DFT results

r²SCAN on r²SCAN+rVV10 geometries run on isolated slab with 5 metal-atom layers built from bulk ferroelectric Pca21 HfO2 in the (111) orientation, spontaneous polarization along c, positive termination gains 2 F⁻ and negative termination has 2 O swapped for F, both per 45 Å² (remark: not checked against measurements; includes the effect of the field from its faces' net charge) finished: area-normalized excess energy ΔE/2A (average of both faces, relative to the crystal and free HF and H2O at 0 K) = 0.454 J m-2, energy measured from bulk monoclinic (P21/c) and reservoirs of free HF and H2O at 0 K = 189.1 meV per cation, energy of reaction of HF with the clean slab to give surface charges and H2O, per charge pair (negative if downhill) = -2.936 eV